Computed values

At the PET-OMat-S (machine-learned potential) level, the InY₅Se₄(100) surface in I4/m (9.2 Å film) shows a surface energy of 0.65 J/m^2.
At the r²SCAN+D3(BJ) level, the Zr₃GeO(110) surface in Cmcm (13.4 Å film) shows a surface energy of 2.25 J/m^2.
At the PBEsol level, the (001) surface of La3GeS2 in Immm (6.3 Å film) shows a surface energy of 0.99 J/m^2.
At the r²SCAN+SOC level, the Au₄Ca₃Ge₂(001) surface in C2/m (15.9 Å film) (remark: doubtful: it includes the strain energy of another functional's geometry) shows a surface energy of 0.67 J/m^2.